Calculated properties

AgCuSb$_{2}$ in Amm2, orthorhombic / PBEsol / lowest optical phonon at the zone centre (negative if imaginary): 64.70 cm⁻¹ / electron-phonon coupling constant λ: 0.408 / electrons' mean free path at 300 K: 10.62 nm
Ti$_{3}$Nb$_{2}$Pd in P4/mmm, tetragonal / MACE-MPA-0 (machine-learned potential) / volume: 17.0 Å³ per atom